tetragonal Li2MgSnS4 (space group I-4, #82) was studied in DFT-r2SCAN, where its electron mass m* in the basal (ab) plane equals 0.47 m_0 and its effective mass of electrons along the crystallographic c axis equals 0.62 m_0.
Within DFT-r2SCAN, MgCuIn2 (space group Cmcm) is found to have a hyperbolic bandwidth of 0.00 eV and an average interband ε₂ between 800 and 2500 nm of 45.